Calculated properties

Compound & Space group & Case & Method & Remark & Energy of formation [eV] \\
\hline
MnIn$_2$SnO$_6$ & No. 148 & neutral Sn-on-In antisite, relative to the pure elements, supercell of 30 atoms & GGA-PBEsol & not the ground state & 0.84 \\
Fe$_2$NiGa & No. 216 & neutral Fe-on-Ga antisite, relative to the pure elements, supercell of 32 atoms & SevenNet-l3i5 (machine-learned potential) & - & 0.35 \\
Ti7Al & Fm-3m & neutral Al-on-Ti antisite (next to 2 Al and 10 Ti), 32-atom cell, Ti-rich & GGA-PBEsol & - & -0.19 \\
YPtZnAl2 & I4mm & neutral H interstitial, 25-atom cell, from the pure elements & r²SCAN & - & 0.26 \\
Mg$_2$Sc$_3$Ag & No. 123 & neutral Mg monovacancy, relative to the pure elements, supercell of 24 atoms & optB88-vdW & doubtful: it includes the strain energy of another functional's geometry & 1.55 \\
HfTa$_4$VC$_4$ & No. 10 & neutral Ta monovacancy (site 1 of 2), relative to the pure elements, supercell of 30 atoms & r2SCAN+SOC & doubtful: it includes the strain energy of another functional's geometry & 5.56 \\
AuAg$_4$Ga & No. 38 & neutral Ag monovacancy (site 3 of 4), relative to the pure elements, supercell of 36 atoms & r²SCAN & - & 0.57 \\
RuFeIr$_4$ & No. 47 & neutral Ru-on-Ir antisite (next to 4 Fe, 7 Ir and 1 Ru), relative to the pure elements, supercell of 36 atoms & r²SCAN & - & 0.18 \\
Sc$_3$GaAl$_2$N$_6$ & No. 6 & neutral N monovacancy (site 6 of 6), relative to the pure elements, supercell of 24 atoms & OFR2 & - & 3.80 \\
SnGe$_{11}$ & No. 6 & neutral Ge monovacancy (site 5 of 11), 24-atom simulation cell, Sn-rich chemical potentials & r²SCAN & - & 2.74 \\
Nb2WReSe8 & Pmm2 & neutral Re-on-Se antisite (site 4 of 4), 24-atom cell, from the pure elements & r²SCAN & doubtful: it includes the strain energy of another functional's geometry & 4.49 \\
Ga$_2$Al$_4$P$_3$Sb$_3$ & No. 6 & neutral Cu in an interstitial position, relative to the pure elements, supercell of 48 atoms & WC & doubtful: it includes the strain energy of another functional's geometry & 1.24 \\
U$_3$Au$_3$Sn$_4$ & No. 220 & neutral Au-on-Sn antisite, relative to the pure elements, supercell of 40 atoms & GGA-PBEsol & not the ground state & 0.80 \\
MgS & No. 59 & neutral S monovacancy (site 1 of 2), 72-atom simulation cell, S-rich chemical potentials & r2SCAN+D4 & - & 4.87 \\
ScCu$_9$Al$_2$ & No. 12 & neutral O in an interstitial position, relative to the pure elements, supercell of 36 atoms & SevenNet-l3i5 (machine-learned potential) & - & -2.40 \\
AgAl & I4mm & neutral Ag vacancy (site 4 of 4), 24-atom cell, Al-rich & HSE & doubtful: it includes the strain energy of another functional's geometry & 0.65 \\